Computed values

compound, symmetry, case, functional, theoretical bandgap [eV], observed
Mg2Sc2O5, P63/mmc, -4.5% uniaxial strain along [1-100], r²SCANh, 4.18, -
MgGe₂, P4₂/mnm, -, r²SCAN+rVV10, 0.00, -
Pd₃Ni₃Ag₂AuSn₆, R3, -2% biaxial strain in the (10-10) plane, HSE06 hybrid DFT, 0.00, -
Ba₂HfSTe₂Se, Immm, -, M11, 5.39, -
SnSe2, R-3m, -, revM06, 2.42, SnSe2 (P-3m1): band gap = 1.03 eV (n-type)
CBrN, R3m, on the lattice of CIN, HISS+SOC, 7.29, -
VRh, Pmma, on the lattice of TaRh, HSEsol, 0.00, -
Au5Cu3, I4mm, at 4 GPa, r²SCAN+SOC, 0.00, -